crystal & space group & case & theory & remark & result & lab value \\
\hline
IrPt3Si4 & #6 & +4.5% [001]/[010] shear strain & DFT (PBE) & - & average nearest-neighbor distance 2.416 Å; min. Pt–1NN distance 2.414 Å; longest Pt–X distance (X = first-shell neighbor) 3.010 Å & - \\
CaSiO3 (calcium metasilicate) & #221 & constrained to the PbSiO3 lattice & DFT (PBE) & - & polycrystalline Poisson's ratio ν (Hill average) 0.186; aggregate compressional wave velocity V_P 8.414 km/s; transverse acoustic velocity v_T in polycrystalline form 5.227 km/s; θ_D^el 782.8 K & unstrained CaSiO3 (wollastonite, P-1): longitudinal speed of sound = 7.48 km/s, transverse speed of sound = 4.26 km/s, Debye temperature = 594 K (from elastic constants) \\
Li6SnWS8 & #111 & - & PET-MAD-S 1.6 (machine-learned potential) & - & bulk elastic modulus 10 GPa & - \\
W2MoSe9 & Cmmm & - & PET-OMAD-S (machine-learned potential) & - & mean atomic volume 31.4 Å^3/atom & - \\
ordered Mg0.75Zn0.25F2 & #65 & - & SevenNet-l3i5 (machine-learned potential) & - & bulk elastic modulus 90 GPa & - \\
AgInPCl & P-6m2 & at 2 GPa & DFT (PBE) & - & relative volume change -4.477 % & - \\
ordered NiSi0.25Ge0.75 & #6 & ε_biax = +2.4% in the (010) plane & DFT (PBE) & doubtful & strain energy 5.601 meV/atom & - \\
Ge5As3 & P4/mmm & P4/mmm order with 58% unlike pairs & PET-OMAD-S (machine-learned potential) & - & softest optical mode frequency at q = 0 (negative if unstable) -135.6 cm-1 & - \\